Calculated properties

SnAg2MgTeSe3 (Cm) by r2SCAN → hole conductivity effective mass (directional harmonic mean) 0.209 m₀, energy of mixing ΔE_mix (reference states: MgAg2SnTe4 and MgAg2SnSe4, both in space group I-42m) 6.141 meV/atom
scheelite-type SrMoO4 (I41/a), Re substituting for Sr, 1 in 4 by HSE06 → substitution energy E_sub 9.56 eV